Calculated properties

| Crystal | Space group | System | Theory | Remark | Result |
|---|---|---|---|---|---|
| cyclo[CH(SiCl)CHCHCHCH] adsorbed on Mo/Si-terminated tetragonal MoSi2(110) | - | - | rev-vdW-DF2 | this method missed its lab check | formation energy relative to HCl(g), SiH$_{4}$(g), CH$_{4}$(g) and H$_{2}$(g) 2.99 eV |
| Nb2AlC MAX phase | P63/mmc | (11-20) top surface, current along [1-100], single crystal with fully diffuse surfaces | r2SCAN + a Boltzmann size-effect model | not checked against measurements; its bulk resistivity comes from a calculation that missed its lab check | electrical resistivity at T = 295 K for a square cross-section interconnect line with 5 nm width 27.9 μΩ cm; electrical resistivity at T = 295 K for a square cross-section interconnect line with 10 nm width 19.9 μΩ cm; electrical resistivity at T = 295 K for a square cross-section interconnect line with 20 nm width 15.7 μΩ cm |
| gaseous Ti(NH2)3 | - | name: triamidotitanium | ωB97X-D3(BJ) | - | Hirshfeld partial charge on titanium 0.52 e; partial charge carried by each NH₂ moiety in the Hirshfeld scheme -0.17 e; net Hirshfeld spin population at the Ti site 0.99; ρ$_{spin}$(Hirshfeld) per NH₂ ligand 0.00 |
| α-quartz SiO2(0001) with 9.7 geminal silanols per nm², after replacing 9.7 OH per nm² by Cl | - | reaction OH(surface) + 1/2 Cl2(g) → Cl(surface) + 1/2 O2(g) + 1/2 H2(g), 1.44 nm² cell | RPBE//r2SCAN+rVV10 | not checked against measurements; a rebuilt layer, which a real surface needn't reach | coverage-averaged reaction energy, 0 → this coverage 2.00 eV |
| amorphous Si3N4 with 4.3 NH2 and 4.3 NH per nm² | - | full inhibitor layer of butanoic acid (bound by nPrCOOH + NH2* → C4H7O2* + NH3), 1.16 nm² cell, 4.3 molecules per nm² | optB88-vdW//r2SCAN+rVV10 | r2SCAN+rVV10 missed its lab check on layers' densities and losses; one patch of a glass that a learned potential made; the slab has a lower form | average reaction energy per molecule -0.78 eV; reaction energy for returning the most weakly bound molecule to the layer -0.76 eV |
| amorphous phase of InGaZnO$_{4}$ (270 K/ps quench) | - | Zn atom (with a share of the trapped electrons; neighbours O at 2.02, 2.04 and 2.19 Å; nearest metal Ga at 2.64 Å; 1.73 Å from the defect) at an O vacancy (charge 0; the missing O was bonded to 1 In, 2 Ga and 1 Zn; nearest metals Ga at 1.5 Å, Zn at 1.7 Å, Ga at 2.4 Å, In at 2.5 Å and In at 3.5 Å) | r2SCAN ΔSCF | not checked against measurements; a learned potential made the glass | XPS chemical shift ΔE$_{b}$ of the Zn 2p level relative to its mean in the defect-free film 0.05 eV |
| organosilicate glass (SiCOH) with CH2 as a quarter of its bridges (modelled as Si32C16O48H32) | - | one CH4 molecule, at one cell's lowest site, centred 2.81 Å from the nearest atom of the undisturbed glass, closest contact H to H 2.49 Å, at rest | r2SCAN+rVV10 | the glass is a bond-switching model | sum of the net Bader charges of the molecule's atoms 0.00 e; bond length (maximum over the molecule's bonds) 1.093 Å; maximum atomic displacement of the glass 0.12 Å; strain energy of the glass network 0.00 eV |
| RP-type layered perovskite Sr$_{5}$Ti$_{4}$O$_{13}$ | - | (001) film clamped to the lattice of SrRuO3, space group Ccc2, the ideal Ruddlesden-Popper cell's axes a ≤ b, single domain at 0 K and fixed strain | r2SCAN+rVV10 with PBEsol's Born charges and ε∞ | this method missed its lab check; functionals disagree on whether it's polar; the cell is polar, so this may be a frozen ferroelectric's response; its symmetry isn't settled | out-of-plane differential permittivity averaged over fields from −1 to +1 MV/cm 45.4; induced polarization along the film normal at E = 1 MV/cm 3.93 μC/cm²; electrostatic energy density stored at 1 MV/cm along the film normal 1.95 J/cm³ |